Simulation summary

| crystal | case | functional | remark | energy of the transition state relative to the neutral site alone and H2 in the gas [eV] | energy of the final state relative to the neutral site alone and H2 in the gas [eV] |
|---|---|---|---|---|---|
| regular Zn-O bond near the interface of amorphous Al2O3 on ZnO(11-20) | 0.1 Å into the ZnO from interface 1, total charge 0, reaction: Zn-O + H2 → Zn-H + H-O | HISS | one path at one site in one model; not checked against measurements | 2.54 | 2.15 |